Computed values

Cs₁₀LaIr₉O₃₀ (R3̄m)
functional: r²SCAN
enthalpy of formation: -1.3 eV per atom

LiCu2Mg2Be2Al3S10 (P21)
functional: r²SCAN
enthalpy of formation: -1.2 eV per atom

Sc₂Mn₃Ge (Ama2)
functional: r²SCAN
enthalpy of formation: -0.4 eV per atom

K40Cu7AsO16Se8 (Fmm2)
functional: HSEsol
enthalpy of formation: -1.2 eV per atom

CsPrBr4 (P4/nbm)
functional: r2SCAN+rVV10
enthalpy of formation: -2.1 eV per atom

Ag₉Au₁₇Bi (Imm2)
functional: r²SCAN
enthalpy of formation: 0.0 eV per atom

Mn₂Si (I4/mmm)
functional: r²SCAN
enthalpy of formation: -0.2 eV per atom

Ni2TiSi2O8 (P21)
functional: r2SCAN+U
enthalpy of formation: -2.5 eV per atom